crystal & symmetry & theory & result \\
\hline
Li$_{5}$Au$_{2}$Tl & No. 139 & DFT (r2SCAN) & nearest neighbours (Li–Au) 2.65 Å; nearest neighbours (Li–Li) 2.97 Å; nearest neighbours (Li–Tl) 2.97 Å \\
LaCu2 & I41/amd & DFT (r2SCAN) & nearest neighbours (Cu–Cu) 2.43 Å; nearest neighbours (La–Cu) 3.11 Å \\
La$_{2}$Pt$_{4}$GeAs$_{3}$ & No. 115 & DFT (r2SCAN) & states at the Fermi level per eV per atom of its element (As 4p) 0.29 \\
Y$_{2}$Ni$_{7}$Zn$_{3}$ & No. 10 & DFT (r2SCAN) & plasma frequency 3.27 eV; rms Fermi velocity 3.30 ×10⁵ m/s; resistivity times mean free path 16.9 ×10⁻¹⁶ Ω m²; lowest plasma frequency 3.02 eV; highest plasma frequency 3.55 eV; resistivity times mean free path along best axis 13.7 ×10⁻¹⁶ Ω m² \\
FeGaIrO$_{6}$ & No. 163 & r2SCAN+U & Curie Weiss temperature -366 K \\
Y$_{5}$Ga$_{2}$Sb$_{2}$ & No. 64 & r2SCAN+rVV10 & mean Bader basin volume (Y) 17.7 Å³; mean Bader basin volume (Ga) 32.8 Å³; mean Bader basin volume (Sb) 42.2 Å³ \\
Ca$_{6}$Co(CN$_{2}$)$_{2}$N$_{3}$ & No. 18 & DFT (r2SCAN) & electron mass (along c) 0.31 m_e; electron mass (along a) 2.4 m_e; electron mass (along b) 4.5 m_e \\
Sr$_{2}$MgPd$_{3}$Ge$_{4}$ & No. 115 & DFT (r2SCAN) & electrons per atom (filled shells, Pd 4d) 9.3; band centre from the Fermi level (filled shells, Pd 4d) -3.40 eV; electrons per atom (filled shells, Ge 4s) 1.6; band centre from the Fermi level (filled shells, Ge 4s) -8.44 eV; electrons per atom (filled shells, Ge 4p) 3.2; band centre from the Fermi level (filled shells, Ge 4p) -2.59 eV \\
C10H5Cl2NO2 & P-1 & r2SCAN+rVV10 & electron density of states mass 8.0 m_e; effective density of conduction states at 300 K 5.7e+20 per cm³; distance to the next conduction band 0.02 eV; hole mass 8.4 m_e; hole density of states mass 8.8 m_e; effective density of valence states at 300 K 6.6e+20 per cm³ \\
Na2FeH2F8 & C2/m & r2SCAN+U & energy above hull 0.0 meV/atom; density 3.01 g/cm³ \\
La$_{6}$AuZn & No. 139 & DFT (r2SCAN) & nearest neighbours (La–Au) 3.26 Å; nearest neighbours (La–Zn) 3.26 Å; nearest neighbours (La–La) 3.64 Å \\
C$_{4}$H$_{16}$As$_{2}$N$_{2}$O$_{8}$ & No. 14 & r2SCAN+rVV10 shifted to the HSE06 gap & onset of direct absorption at 1 per μm 6.75 eV; calculated onset above band gap 0.32 eV; onset of direct absorption at 10 per μm 7.32 eV; direct absorption at 589 nm 0.00 per μm; efficiency of an ideal solar cell 0.5 μm thick by direct absorption 0.0 % \\